First-principles data

| formula | space group | system | theory | surface energy [J/m2] |
|---|---|---|---|---|
| Nb3O8Ta(001) | Immm | 10.5 Å thick layer | r²SCAN | 1.12 |
| Br3CsZn(110) | C2/m | 7.7 Å thick layer | GGA-PBEsol | 0.09 |